{"formula": "MgZr3As", "sg": "Pm-3m", "xc": "DFT (PBEsol)", "N(E) within ~0.2 eV of EF [states/eV per atom]": 0.746, "GH [GPa]": 41.02, "E_VRH [GPa]": 107.2, "C11 [GPa]": 233.6, "C12 [GPa]": 21.48, "C44 [GPa]": 18.96}
{"formula": "Ca3At4I2", "sg": "P-1", "xc": "rVV10", "hole effective mass mh* harmonically averaged over directions [m0]": 0.501, "GH [GPa]": 8.05, "E_VRH [GPa]": 20.69, "highest Gamma-point phonon wavenumber of the calculated cell [cm-1]": 195.0, "CaAt2–CaI2 mixing energy (P-3m1 endmembers as reference) [meV per atom]": 1.270, "polycrystalline Poisson's ratio ν (Hill average)": 0.286}